First-principles data

* CsFeO3 (cesium iron oxide) in Pbcm: r2SCAN volume per atom 19.0 Å^3/atom
* Sr2ZnF6 (strontium zinc fluoride) in I4/mmm: r2SCAN volume per atom 13.6 Å^3/atom